First-principles data

At the r²SCAN level, CsRbLiInH6 (P3m1, No. 156) ((0001) biaxial strain, ε = +1.6%) shows a lattice parameter a of 6.306 angstrom, a c-axis length of 5.132 angstrom, a calculated density of 3.253 g/cm3, a mean nearest-neighbor separation of 2.211 angstrom, a shortest center-to-vertex distance in the Li coordination polyhedron of 2.054 angstrom and a first-shell Li bond distance (max.) of 2.058 angstrom.